First-principles data

Q: What does LAK ΔSCF on r2SCAN geometries give for an In atom (with a share of the trapped electrons; neighbours O at 2.11, 2.16, 2.20 and 2.21 Å; nearest metal In at 2.71 Å; 2.74 Å from the defect) at interstitial H (charge -1; as a hydroxyl; nearest metals Zn at 2.4 Å, Zn at 2.7 Å, In at 2.7 Å, In at 2.9 Å and In at 2.9 Å) in amorphous indium gallium zinc oxide with an atomic ratio of In:Ga:Zn = 3:1:1 (remark: not checked against measurements; a learned potential made the glass; metals trap two of the electrons, and in HSE06 such forms are almost never as stable as charge +1; includes a lasting rearrangement of the glass; without the cell's charged background, about 0.2 eV higher per unit of positive charge)?
A: The XPS chemical shift ΔE$_b$ of the In 3d level relative to its mean in the defect-free film is -0.16 eV.

Q: What does r2SCAN meta-GGA give for a Ga dangling bond back-bonded to three N atoms near the interface of SiO$_2$ on the polar faces of GaN (0.7 Å into the GaN from interface 1, the Ga face, (0001), of GaN against SiO2, total charge 0, reaction: among the atoms of Ga-H + HF, a step that breaks Ga-O and F-H and forms Ga-F and H-H) (remark: one path at one site in one model; a more direct path may be much lower; the H2 is bound to the site; an end point may not be fully relaxed; the top is that of the reactants' approach, before the bond breaks; more than one step, with one saddle converged; the path dips below its end; not checked against measurements)?
A: The reverse barrier is 0.95 eV.

Q: What does HSE06//r2SCAN+rVV10 give for the removal of one surface atom as SiCl(g) on HCl/Si(111)-(2×2) (adatoms plus rest atoms) at 2.0 HCl nm⁻², from the clean surface (A = 1.53 nm² per surface cell) (remark: not checked against measurements; a rebuilt layer, which a real surface needn't reach; an upper bound)?
A: The energy cost of removal at the easiest site found, with any ligands abstracted from the surface is 4.54 eV.

Task: estimate the rev-vdW-DF2 result for SiH$_3$SiH$_2$/Si-terminated Mo$_3$Si(110) with an O precoverage of 5.9 nm⁻² (lateral cell area: 1.35 nm²) (remark: the layer rearranges into a higher form than its reference, and a lower one may exist; an adsorbate has partly split).
Answer: Bader net charge Q$_{ads}$ -0.34 e, adsorption-induced work function change -0.23 eV and highest harmonic wavenumber of the adsorbate 2147 cm-1

Q: What does HSE06 hybrid DFT give for a complex of Be replacing Ga and Ca replacing Ga in wurtzite gallium mononitride (No. 186) (charge -1, spin 1/2, about C1 symmetry, nucleus: Be with 4 N at 1.79 to 1.81 Å, part of the defect, 1.8 Å from the atom with the most spin)?
A: The PAW-sphere p spin population of the atom is -0.007 electrons.

Task: estimate the DD-r2SCAN + one-dimensional multiphonon theory with HSE06 coupling result for La replacing Ca in cubic calcium difluoride (net magnetization 1 μB (q = 0), 0 μB (q = -1), metastable geometry for q = 0) (remark: such values missed their lab check badly, and real capture can be far faster).
Answer: electron capture cross section by direct multiphonon emission at room temperature for the defect in charge state 0 1.3e-14 cm²

Task: estimate the r2SCAN+rVV10 result for the reaction O-SiH2(SiH3)* + H2O → O-SiH2(OH)* + SiH4 (co-reactant's ligand exchange; following O-H* + Si3H8 → O-SiH2(SiH3)* + SiH4; the grafted Si is bonded to one O of the surface) on (101) face of α-cristobalite (SiO$_2$) bearing 4.9 single silanols (≡Si–OH) per square nanometre (lateral cell size 1.63 nm²).
Answer: newly formed Si–O bond distance in the final state 1.64 Å

Q: What does TASK on r2SCAN geometries give for selenium-doped InSb (F-43m) with a dopant concentration of 2.3×10²⁰ atoms/cm³ (1.56% of the antimony replaced) (periodically arranged neutral impurities, cell dimensions from r2SCAN+rVV10 for the undoped crystal, no spin-orbit interaction) (remark: not checked against measurements)?
A: The Fermi velocity relative to that of the undoped band, corrected for supercell zone folding is 0.98, the unfolded spectral weight at the Fermi level is 96 %, the Se character of the band at the Fermi surface is 1.6 % and the percentage contribution of the replaced atom to the undoped band at the Fermi level is 0.8 %.

Q: What does PBEsol on HSE06 geometries give for a complex of N replacing O and Zn replacing Al in alpha-aluminum(III) oxide (No. 167) (charge -1, spin 1/2, about C1 symmetry, nucleus: O with 4 Al at 1.85 to 1.99 Å, 2.63 Å from the atom with the most spin)?
A: The Fermi contact hyperfine coupling a$_{iso}$ of ¹⁷O is -9.74 MHz, the axial component of the ¹⁷O hyperfine tensor, (A∥ − A$_{iso}$)/2 is -7.45 MHz, the nuclear quadrupole coupling constant of ¹⁷O is 2.00 MHz and the net unpaired spin inside the atomic Voronoi polyhedron is 0.045 electrons.

Q: What does ωB97X-D3(BJ) give for gaseous Cu(nacnac)(PF3)⁺ (doublet, cation of: (N,N'-dimethyl-2,4-pentanediiminato)(trifluorophosphine)copper)?
A: The ZPVE is 5.570 eV.

Q: What does r2SCAN with semicore states give for an O atom (bonded to 2 Ga and 1 Zn at 1.83 to 1.99 Å) in a-GaZnO (Ga:Zn = 2:1) (quenched, defect-free, sample ID 6) (remark: such values missed their lab check; a learned potential made the glass)?
A: The ¹⁷O quadrupole coupling constant (C_Q) is 5.92 MHz.

Q: What does DFT (PBEsol) give for a 3-atom Mn cluster on Ti(0001) (lowest flat-lying form) (remark: the program warned about an electronic state; the slab's magnetism may be an artefact; its magnetic state differs between methods)?
A: The shortest intracluster Mn–Mn distance is 2.54 Å, the nearest-neighbor distance to a surface Ti atom is 2.36 Å, the cluster net spin magnetic moment from Hirshfeld analysis is 8.3 μB and the E$_{adh}$, frozen free-cluster reference (positive = bound) is 9.22 eV.

Q: What does HSE06 on r2SCAN geometries give for an In atom (bonded to 5 O; 3.40 Å from the defect) at an O vacancy with one H 3.0 Å away (charge -1; as H on metal; the missing O was bonded to 3 Ga; the metals nearest to the vacant site are Ga at 1.4 Å, Ga at 1.7 Å, Ga at 2.2 Å, Ga at 3.5 Å and Ga at 3.5 Å) in a-InGaO (In:Ga = 1:5) (remark: such values missed their lab check, which had only other elements; a learned potential made the glass; metals trap two of the electrons, and in HSE06 such forms are almost never as stable as charge +1; includes a lasting rearrangement of the glass)?
A: The indium-115 quadrupolar coupling C_Q is 166 MHz.

Q: What does r2SCAN meta-GGA give for an O vacancy near the interface of orthorhombic Hf0.5Zr0.5O2(100) on amorphous SiO2 (1.8 Å into the amorphous SiO2 from interface 1, total charge 0, reaction: Si-Si + HF → Si-F + H-Si) (remark: one path at one site in one model; an end point may not be fully relaxed; may include a change elsewhere in the stack; not checked against measurements)?
A: The E$_a$,fwd is 1.64 eV.

Task: estimate the r2SCAN meta-GGA result for B on Al's site next to Si on Al's site in wurtzite AlN (P63mc) (charge +1, C1 symmetry, local vibrational mode: the 3rd highest of 4, mostly of atoms other than the defect's B and Si, in a phonon gap).
Answer: fractional contribution to the kinetic energy of the mode from one nitrogen atom located 1.55 Å from the defect boron 0.28, KE(N)/KE(mode) for N at 1.56 Å from defect B (higher ratio of 2 such atoms) 0.10, fraction of the mode's kinetic energy on a nearby N atom 0.07, fractional contribution to the kinetic energy of the mode from one nitrogen atom located 1.79 Å from the defect silicon 0.06, KE(N)/KE(mode) for N at 1.56 Å from defect B (lower ratio of 2 such atoms) 0.03 and fractional contribution to the kinetic energy of the mode from one nitrogen atom located 1.72 Å from the defect silicon 0.02

Task: estimate the r2SCAN molecular dynamics result for the recoil ejection of Mo from the surface of initially clean Mo(110) surface with N at a coverage of 1.2 × 10¹⁴ cm⁻² (single MD trajectory, 9.643 eV outward normal recoil of Mo (10 Mo-Mo, 1 Mo-N surface bonds, depth 1.10 Å below the top atom), cell area 0.84 nm², 0 K).
Answer: Mo rise (t = 109.72 fs) 3.55 Å, Mo rise (t = 137.79 fs) 4.02 Å, Mo rise (t = 177.09 fs) 4.51 Å and Mo rise (t = 233.23 fs) 5.02 Å

Task: estimate the r2SCAN meta-GGA result for Mn migration by the vacancy mechanism in Ni2Si (Pnma) (on Ni's site, paired with a vacancy of Ni, axes b < a < c).
Answer: manganese Bader net charge in the minimum-energy state 0.71 e, magnetic moment of the manganese atom in the minimum-energy configuration 3.32 μB, defect-induced volume change upon relaxation, lowest-energy state -0.9 Å³, nearest manganese-silicon separation in the lowest-energy state 2.47 Å and nearest manganese-nickel separation in the lowest-energy state 2.54 Å

Task: estimate the ωB97M-V/C-PCM//B3LYP-D4 result for the Si–O bond-breaking reaction of HF with the aluminum silicate cluster SiF$_3$-OAl(OH)$_2$(H$_2$O) in water (associative attack at 1 molar etchant, with 3 more water molecules included explicitly) (remark: this method missed its lab check; includes the metal's uptake of water; the metal may hold too few waters; forms with a further bridge, which can be much lower, were left out).
Answer: Gibbs free energy of the reactant complex relative to the separated reactants at 25 °C -22.0 kJ/mol, ΔG of TS1 for Si-F bond formation at 25 °C with respect to the separate reactants -4.8 kJ/mol, G$_{rel}$ of the 1st intermediate (adduct, T = 25 °C, referenced to separated reactants) -30.1 kJ/mol, TS2 free energy referenced to the free reactants (H-transfer step, T = 25 °C) -3.7 kJ/mol, Gibbs free energy of the second intermediate (adduct) relative to the separated reactants at 25 °C -10.8 kJ/mol and Gibbs energy of the third activated complex (Si-O bond forming) minus the summed Gibbs energies of the individual reactants at 25 °C 10.6 kJ/mol

Task: estimate the HSE06 hybrid DFT result for a complex of Cl replacing C and Ti replacing Si in 4H-carborundum (4H polytype, charge +2, spin 1/2, on the quasi-cubic site of C and the quasi-cubic site of Si, about Cs symmetry, nucleus: Si with 4 C at 1.85 to 1.94 Å, 2.67 Å from the atom with the most spin, mean of 2 alike) (remark: the isotropic part lacks core polarization).
Answer: ²⁹Si A-tensor principal component of least magnitude -18.0 MHz, median-magnitude eigenvalue of A(²⁹Si) -19.1 MHz and largest-magnitude principal component of A(²⁹Si) -21.3 MHz

Q: What does DD-r2SCAN give for Mn on Mg's site in MgO (Fm-3m) (net spin 3 μB at charge +2 and 4 μB at charge +1) (remark: such barriers missed their lab check, and real ones can be far lower)?
A: The classical h⁺ capture barrier (CCD curve crossing, q$_{initial}$ = +1) is 0.09 eV and the Marcus-theory energy barrier to hole capture, initial charge +1 is 0.04 eV.

Q: What does r2SCAN on HSE06 geometries give for a complex of La replacing Hf and Si replacing Hf in ferroelectric orthorhombic hafnium(IV) oxide (charge 0, spin 1/2, about C1 symmetry, nucleus: Hf with 7 O at 2.05 to 2.31 Å, 2.16 Å from the atom with the most spin) (remark: a lower, rearranged state exists; the electron may be partly the host's own; the isotropic part lacks core polarization)?
A: The isotropic hyperfine coupling constant of ¹⁷⁷Hf is -5.27 MHz and the axial part (A∥ − A$_{iso}$)/2 of the ¹⁷⁷Hf hyperfine tensor is 2.11 MHz.

Task: estimate the PBEsol ΔSCF on r2SCAN+rVV10 geometries result for a C atom (bonded to 3 H and S) of intact adsorbed MeSO3H on clean W(110) (surface concentration Γ = 0.88 nm⁻²) (remark: not checked against measurements; at best metastable, as a reacted form is lower).
Answer: core-level C 1s binding-energy shift (relative to C bonded to 3 H and S in gaseous MeSO3H, after adding the adsorbate-free surface's work function) -1.42 eV

Task: estimate the r2SCAN meta-GGA result for an O atom (bonded to 1 In and 3 Zn; 2.97 Å from the defect) at interstitial H (charge -1; as H on metal; nearest metals Zn at 1.7 Å, In at 1.9 Å, In at 2.7 Å, In at 3.1 Å and In at 3.2 Å) in amorphous In-Zn oxide (In:Zn = 2:1) (remark: such values missed their lab check; a learned potential made the glass; usually not the lowest form at this charge; the sign means little, as η is near 1).
Answer: ¹⁷O quadrupole coupling constant (C_Q) -2.59 MHz and EFG tensor asymmetry 0.93

Task: estimate the ωB97M-V/SMD//B3LYP-D4 result for the first transition state in the aqueous cleavage of the Mo-O bond of MoO2(OH)-OMoO2OH (a cluster model of MoO3) by F⁻ (4 further explicit waters, etchant at 1 mol/L, a path on which the metal first binds the new group; at this point: Mo-F forms and H transfer).
Answer: Wiberg bond index of the Mo–O bond to the leaving group 0.81, IAO charge on the central Mo atom 1.92 e, partial charge on the leaving oxygen from intrinsic atomic orbital analysis -0.83 e and Wiberg bond index (WBI) for the incipient Mo–F bond 0.05